First-principles data

Within r2SCAN on HSE06 geometries, a pair made of a substitutional arsenic impurity at the silicon site and a substitutional vanadium impurity at the silicon site in 4H-carborundum (4H polytype, charge +1, spin 1/2, on the hexagonal site of Si and the quasi-cubic site of Si, about Cs symmetry, nucleus: V with 4 C at 1.94 to 2.02 Å, part of the defect and with the most spin) (remark: transition-metal guests' couplings missed their lab check; the orbital term is left out, and may be large) is found to have an isotropic ⁵¹V hyperfine coupling a of -14.7 MHz and an axial ⁵¹V hyperfine coupling b (A∥ = a + 2b) of 74.2 MHz.
the reaction N2O* → N2* + O* on Ru(0001) precovered with 2.9 TMM per nm² (1.02 nm² cell, tmm: trimethylenemethane) was studied in RPBE//rev-vdW-DF2 (remark: the saddle has no imaginary mode on a rigid slab; the saddle is mainly another motion than the bond's breaking), where its reverse activation barrier from the separately adsorbed products equals 2.76 eV, its energy of the transition state relative to the gas-phase reactant equals 0.61 eV and its energy of the transition state less that on the clean surface, both relative to the gas equals 0.74 eV.
An O atom (of a hydroxyl; neighbours Zn at 2.05 Å (which has 5 O), In at 2.20 Å (6 O); H at 0.969 Å; 0.97 Å from the defect) at interstitial H (charge +1; as a hydroxyl; nearest metals Zn at 2.4 Å, In at 2.6 Å, In at 2.8 Å, In at 2.8 Å and In at 3.4 Å) in non-crystalline In-Zn oxide of metal composition In:Zn = 2:1 was studied in LAK with a full core hole on r2SCAN geometries (remark: such values missed their lab check; a learned potential made the glass; includes a lasting rearrangement of the glass), where its shift of the onset of the O K-edge absorption (relative to the same atom without the defect) equals 1.35 eV and its shift of the centroid of the O K-edge absorption (relative to the same atom without the defect) equals 0.97 eV.
the dissociation of adsorbed Ir(CH2CHCH2)2 into adsorbed Ir(CH2CHCH2)(CH2CHCH) and H on Ir(100) was studied in harmonic transition-state theory on rev-vdW-DF2 (remark: this method missed its lab check on barriers), where its log10 of the forward rate constant in s⁻¹ (200 °C) equals 10.1, its log10 of the forward rate constant in s⁻¹ (300 °C) equals 10.6, its log10 of the forward rate constant in s⁻¹ (400 °C) equals 10.9 and its log10 of the backward rate constant in s⁻¹ (300 °C, per site at unit coverages) equals 6.1.
Within optB86b-vdW on r2SCAN geometries, scandium diffusing by the vacancy mechanism in cubic zirconium(IV) carbide (ZrC) (Fm-3m, cubic) (Zr-site substitutional–vacancy pair, vacancy also on the Zr site) (remark: not checked against measurements; a lower path may be missing; activation energies built on it missed their lab check) is found to have a migration barrier (in all three dimensions) of 5.40 eV and a top of the highest hop in which the guest moves (above the lowest guest-vacancy pair) of 4.19 eV.
Within PBEsol ΔSCF on r2SCAN geometries, a pair made of a substitutional nitrogen impurity at the oxygen site and a substitutional zirconium impurity at the aluminum site in sapphire (aluminum(III) oxide) (charge 0, atom: Al with 1 N at 1.84 Å and 5 O at 1.86 to 2.01 Å, 1.8 Å from the defect) (remark: such values missed their lab check, which had only other elements) is found to have a core-level Al 2p binding-energy shift (relative to the perfect crystal) of -0.53 eV.
An ordered monolayer of the phosphonic acid C6H6F9O3P (R-PO(OH)2 → RPO3H* + H*, R = 1H,1H,2H,2H-perfluorohexyl, H* on a surface anion) on rutile TiO2, clean (110) surface was studied in rev-vdW-DF2 (remark: this kind of calculation missed its lab check; sensitive to the slab's thickness; at one density or more, protons moved, so the layer isn't quite the equation's product), where its packing density with the lowest energy per molecule (out of 2.09, 2.61 and 3.49) equals 2.09 molecules/nm².
Within G0W0@ωB97X-D3(BJ)//ωB97X-D3(BJ), gaseous AlF2 (name: aluminium difluoride) (remark: not checked against measurements) is found to have a binding energy of occupied level 7 (counted from the highest, with levels of like energy grouped) of 36.3 eV.
arsenic vacancy near the HfO2/GaAs(110) interface (GaAs side of interface 1 (upper (110) face, against HfO2), 0.9 Å deep, coordinated by 3 Ga + 1 Hf) was studied in HSE06 (remark: one site in one model), where its net spin moment (charge state 0) equals 1 μB, its shortest distance across the vacancy, Ga-Ga (charge state 0) equals 2.59 Å and its largest Hirshfeld spin of one atom, on Ga (charge state 0) equals 0.32 μB.
Within r2SCAN molecular dynamics, the recoil ejection of F from the surface of initially bare Al(110), then modified (added F: 17.8 per nm²) (kick along the outward normal to the F atom, which has 2 F-Al bonds to the surface and is outermost, 0.90 nm² cell at 0 K) (remark: this method missed its lab check on differences between elements' cohesive energies; the fragment may still share charge with the slab where its flight was stopped) is found to have a threshold recoil energy of 9.80 eV and a ratio of the threshold recoil energy to the frozen-atom removal energy of 1.23.
Interstitial molybdenum diffusion in trigonal divanadium nitride (V2N) (P-31m, trigonal) was studied in r2SCAN, where its Bader charge of Mo (in the lowest state) equals -0.89 e, its magnetic moment of Mo (in the lowest state) equals 0 μB, its relaxation volume (in the lowest state) equals 19.2 Å³ and its shortest Mo-V distance (in the lowest state) equals 2.10 Å.
A pair made of a substitutional aluminum impurity at the gallium site and a substitutional boron impurity at the gallium site in wurtzite gallium mononitride (charge +1, spin 1/2, about Cs symmetry, nucleus: N with 4 Ga at 1.95 Å, 2.98 Å from the atom with the most spin, mean of 2 alike) was studied in DD-PBE0 on HSE06 geometries, where its isotropic ¹⁴N hyperfine coupling a equals 3.50 MHz, its axial ¹⁴N hyperfine coupling b (A∥ = a + 2b) equals 2.55 MHz, its quadrupole coupling eQVzz/h of ¹⁴N equals 0.19 MHz and its net spin on the atom (in its Voronoi cell) equals 0.044 electrons.
Within r2SCAN on r2SCAN+rVV10 geometries, an O atom (bonded to 2 O) of intact adsorbed O3 on bare Co(0001) (coverage 1.19 per nm²) (remark: at best metastable, as a reacted form is lower) is found to have a Bader charge of O (ground state) of 0.02 e, a Bader charge of O (with the core hole, counting its charge) of -0.02 e, a local spin moment of O (ground state) of 0.12 μB, a local spin moment of O (with the core hole) of -0.02 μB and an adsorbate's gain of Bader electrons with the core hole (which overstates the charge transfer) of 0.89.
Within r2SCAN, Bi substituting for Os at the I2 intrinsic stacking fault on (0001) in hexagonal osmium (Os) (P6_3/mmc, hexagonal) (remark: this method missed its lab check; the reference site may not be converged) is found to have a change in the fault energy per 1% of sites (estimated for a dilute random solution) of -70.9 mJ/m².
The C-N pair (both atoms off-center substitutionals on Ni sites) in orthorhombic nickel monosilicide (NiSi) (Pnma, orthorhombic) (MnP-type structure, 96-site supercell, pair separation 2.58 Å (ideal site separation 2.65 Å), no shared host neighbours, C coordinated by 3 Si and 1 Ni, N by 3 Si) was studied in PBEsol on rescaled r2SCAN geometries (remark: not checked against measurements; may include binding to the vacancies beside the guests; the interaction reaches far, so further shells and periodic images may matter), where its binding energy (positive if they attract) equals 1.066 eV.
Within HSE06, a pair made of a substitutional boron impurity at the gallium site and an arsenic vacancy in zinc-blende gallium monoarsenide (F-43m, cubic) (charge 0, spin 1/2, about Cs symmetry, nucleus: As with 4 Ga at 2.45 to 2.46 Å, 5.87 Å from the atom with the most spin, mean of 2 alike) (remark: this charge is never the stable one; the isotropic part lacks core polarization; in a test radical the isotropic part was over 25% off the all-electron value) is found to have a principal ⁷⁵As hyperfine value (smallest in size) of 74.3 MHz, a principal ⁷⁵As hyperfine value (middle in size) of 75.5 MHz and a principal ⁷⁵As hyperfine value (largest in size) of 92.8 MHz.
Within PBEsol, Pd_6 cluster on the clean ZrN(100) surface (minimum-energy configuration found, non-reacted with the surface) (remark: the same calculation in r2SCAN+rVV10 missed its lab check) is found to have a binding energy per atom against isolated adatoms (positive if bound) of 0.63 eV, an energy to detach one atom as an isolated adatom of 0.47 eV, an energy per atom relative to the bulk metal of 0.48 eV, a binding energy per atom against free atoms (positive if bound) of 3.96 eV, an energy to split into adsorbed clusters of 4 and 2 atoms of 0.85 eV and an energy to split into adsorbed clusters of 3 and 3 atoms of 1.35 eV.
Within PBEsol, the band of the torsion of OH bonded to Ga (one mode per cell) at the reacting site before the step O-H* + Si2Cl6 → O-Si(SiCl3)Cl2* + HCl (SiCl3 = trichlorosilyl) on OH-terminated amorphous InGaZnO4 (6.9 OH nm⁻²) (simulation cell of 1.2 nm²) (remark: not checked against measurements; one small patch, and a learned potential made the glass) is found to have an infrared intensity (per cell, field normal to the surface) of 15 km/mol.
Within RPBE+D4, H diffusion along the coincidence interface of Mo(110) with two sheets of graphene (matched at 16:22 surface cells, rotated by 6.2°, graphene strained by -0.1% and -2.6%) (remark: the same calculation in r2SCAN missed its lab check; an idealized interface; its electronic state is unsure; its dispersion energy is unsure) is found to have an energy of the substitutional H above the most stable state of H there of 1.61 eV and an energy of the interstitial H above the most stable state of H there of 0.00 eV.
an extra Ag atom in organosilicate glass (SiCOH) with two methyl groups to three Si (mean over cells' lowest sites) was studied in DD-PBE0 on r2SCAN geometries (remark: not checked against measurements; the glass is a bond-switching model; this method may prefer other sites), where its transition level above valence band (+2/+1) equals 1.04 eV.
Within PW6B95-D3(BJ)//ωB97X-D3(BJ), the gas-phase protolysis IrH(CO)4 + HI → IrI(CO)4 + H2 (remark: the same calculation in ωB97M-V missed its lab check on transition metals' reaction enthalpies) is found to have a reaction enthalpy at 298 K of -31.4 kJ/mol.
Within r2SCAN with semicore states, an O atom (bonded to 1 In and 3 Zn at 1.90 to 2.11 Å) in amorphous In-Ga-Zn oxide (In:Ga:Zn = 2:1:3) (defect-free, quenched sample 6) (remark: such values missed their lab check; a learned potential made the glass) is found to have a quadrupole coupling C_Q of ¹⁷O of -2.94 MHz.
Within r2SCAN+rVV10//rev-vdW-DF2, the reaction ScCp3* → ScCp2* + (Cp)* on Al/Sc-terminated Al3Sc(111) precovered with 2.5 CH3CH(CH2)CH3 per nm² (A = 2.03 nm²) (remark: the same calculation in rev-vdW-DF2 missed its lab check on clean surfaces' barriers; the barrier may be too high, as the path starts above the reactants' lowest state; any barrier to entering the layer is left out; only an estimate, as no saddle converged) is found to have an energy of the transition state relative to the gas-phase reactant of -0.84 eV.
Within one-shot HSE06 on r2SCAN+rVV10 orbitals and geometries, a free-standing (100) film of 6 cation layers cut from cubic (fluorite, Fm-3m) CeO2 (with 1 × (3 O replaced by 2 N) on each face per 29 Å² cell) (remark: not checked against measurements; the k-mesh can miss a band edge) is found to have an ionisation energy (mean of both faces) of 5.05 eV.